First-principles data

With r2SCAN+U, we obtain for ZnMnF6 (P-31c) a formation energy of -2.6 eV/atom.

With r2SCAN+rVV10, we obtain for In₃Bi₂ (#15) a formation energy of 0.0 eV/atom.

Calculations on Cs2TlCaCl5 (P4/mmm) with r2SCAN+rVV10 yield a formation energy of -2.2 eV/atom.

With r²SCAN, we obtain for La3RhAg2In3 (P-62m) a formation energy of -0.6 eV/atom.

With r²SCAN, we obtain for La2Pd3ZnGe4 (P-4m2) a formation energy of -0.8 eV/atom.

With r2SCAN+U, we obtain for MgMnGeO₄ (#62) a formation energy of -2.3 eV/atom.

Calculations on RbOH·H2O (P21/c) with r²SCAN yield a formation energy of -1.3 eV/atom. Measurements on RbOH(H2O) (phase not stated) find a formation enthalpy of -178.98 kcal/mol, or -1.2936 eV/atom (single crystal, 298 K).

Calculations on LaMnSiN (#129) with r²SCAN yield a formation energy of -1.0 eV/atom.

With r²SCAN, we obtain for Zr5Ga3O (P63/mcm) a formation energy of -1.2 eV/atom.

Calculations on TaMnRuSi (#216) with r²SCAN yield a formation energy of -0.5 eV/atom.

Calculations on ABW-type LiZnPO₄·H₂O with r²SCAN yield a formation energy of -1.9 eV/atom.

With r2SCAN+rVV10, we obtain for BaAg₂SiTe₂Se₂ (#42) a formation energy of -0.8 eV/atom.

Calculations on Na₄UPu₃Se₈ (#166) with r2SCAN+rVV10 yield a formation energy of -1.7 eV/atom.

With r2SCAN+U, we obtain for LiMoSiO₄ (#63) a formation energy of -2.6 eV/atom.

With r²SCAN, we obtain for Pd2TiIn (P63/mmc) a formation energy of -0.6 eV/atom.

With r²SCAN, we obtain for BaAg2ZnIn (Imm2) a formation energy of -0.3 eV/atom.